Calculated properties

Calculations on a Sb atom occupying a Te lattice site in CsAcTe2 (#166) (12.5% Sb) with r²SCAN (remark: doubtful: the cells may be in different spin or electronic states, so their differences needn't come from the stated change) yield an average bond length at the dopant site (3 nearest neighbors) of 3.395 Å.